First-principles data

DFT (r2SCAN) predicts that orthorhombic Pt5NiCo6 in Immm has a site moments (Ni) of 0.86 μB. DFT (r2SCAN) predicts that tetragonal RhFe4Zr5 in P4/mmm has a mean Bader charge (Zr) of 1.28 e, a mean Bader charge (Fe) of -1.22 e and a mean Bader charge (Rh) of -1.54 e. DFT (r2SCAN) predicts that cubic Ir3Hf in Pm-3m has a states at the Fermi level of 0.66 per eV per atom. r2SCAN shifted to the HSE06 gap+SOC gives Li2Sc2NiPdPb2 in P-4m2 a refractive index at 589 nm (across c) of 4.67 and a refractive index at 589 nm (along c) of 4.41. r2SCAN shifted to the HSE06 gap gives orthorhombic Mg2CsP3O10 in Pbcn an onset of direct absorption at 1 per μm of 7.96 eV, a calculated onset above band gap of 1.12 eV, an onset of direct absorption at 10 per μm of 8.90 eV, a direct absorption at 589 nm of 0.00 per μm and an efficiency of an ideal solar cell 0.5 μm thick by direct absorption of 0.0 %. hybrid DFT (HSE06) predicts that triclinic SrSeO3 in P1 has a calculated band gap of 5.8 eV. r2SCAN+U predicts that rhombohedral Mn2Sr3O6 in R-3c has a magnetic moment of 0.2 μB per atom. hybrid DFT (HSE06) predicts that triclinic MnPO4F in P-1 has a calculated least direct gap of 2.05 eV. DFT (r2SCAN) gives ScZrGa2 in Amm2 an elastic constant (C44) of 57.4 GPa, an elastic constant (C55) of 49.0 GPa and an elastic constant (C66) of 115 GPa. DFT (r2SCAN) gives tetragonal PbLi2RbF5 in P4/mmm a nearest neighbours (Li–F) of 1.82 Å, a nearest neighbours (Pb–F) of 2.54 Å and a nearest neighbours (Rb–F) of 2.83 Å. r2SCAN+rVV10 gives monoclinic SrTeSe2 in Pm a plasma frequency of 5.13 eV, a rms Fermi velocity of 12.3 ×10⁵ m/s, a resistivity times mean free path of 23.1 ×10⁻¹⁶ Ω m², a lowest plasma frequency of 0.35 eV, a highest plasma frequency of 6.69 eV and a resistivity times mean free path along best axis of 14.1 ×10⁻¹⁶ Ω m². DFT (r2SCAN) predicts that tetragonal Ir6NiMn in P4/mmm has a states at Fermi level with spin-orbit coupling of 0.85 per eV per atom and a cohesive energy with spin-orbit coupling of 5.86 eV/atom. r2SCAN+SOC predicts that tetragonal VAg2LiSe4 in I-42m has a valence spin splitting of 35 meV, a valence spin splitting coefficient α of 0.41 eV Å and a conduction spin splitting of 0.00 meV. r2SCAN+U+rVV10 gives TlAg2MnCl6 in P1 a states at Fermi level with spin-orbit coupling of 0.19 per eV per atom. r2SCAN+rVV10 shifted to the HSE06 gap gives C10H15N3O8 in P1 a refractive index at 589 nm (at 16° from c) of 1.54, a refractive index at 589 nm (at 23° from b) of 1.69 and a refractive index at 589 nm (at 36° from a) of 1.75. r2SCAN+rVV10 predicts that monoclinic NpCeBa2S6 in P21/c has a hole mass (at 15° from the normal to the ab plane) of 1.9 m_e, a hole mass (along b) of 2.6 m_e and a hole mass (at 15° from a) of 4.4 m_e. r2SCAN+U+rVV10 gives rhombohedral CrCl3 a field gradient Vzz (Cr) of 0.27 ×10²¹ V/m², a field gradient's asymmetry (Cr) of 0.00, a quadrupole coupling size (Cr) of 0.980 MHz, a highest NQR line (Cr) of 0.490 MHz, a field gradient Vzz (Cl) of -13.1 ×10²¹ V/m² and a field gradient's asymmetry (Cl) of 0.35. r2SCAN+U gives rhombohedral RuNi2AgO6 in R3 an elastic constant (C15) of 1.6 GPa. DFT (r2SCAN) gives Ta2FePd9 in P4/mmm an electrons per atom (filled shells, Ta 5d) of 3.7, a band centre from the Fermi level (filled shells, Ta 5d) of -4.03 eV, an electrons per atom (filled shells, Fe 3d) of 6.4, a band centre from the Fermi level (filled shells, Fe 3d) of -3.71 eV, an electrons per atom (filled shells, Pd 4d) of 9.2 and a band centre from the Fermi level (filled shells, Pd 4d) of -3.93 eV. DFT (r2SCAN) predicts that orthorhombic Ga4PdSr in Pmma has a volume of 20 Å³ per atom. r2SCAN+rVV10 gives tetragonal InLa2CaO in P4/mmm a states at the Fermi level of 0.47 per eV per atom. hybrid DFT (HSE06) gives Mg2CrTa2O8 in P-1 a sizes of the largest moments within atomic spheres (Cr) of 3.09 μB. DFT (r2SCAN) predicts that cubic Zn3NaRb4F12 in Im-3m has a volume of 14 Å³ per atom. DFT (r2SCAN) gives tetragonal Zn4Cu5V in P4/mmm an elastic constant (C11) of 173 GPa, an elastic constant (C12) of 101 GPa, an elastic constant (C13) of 130 GPa, an elastic constant (C33) of 154 GPa, an elastic constant (C44) of 109 GPa and an elastic constant (C66) of 67.5 GPa.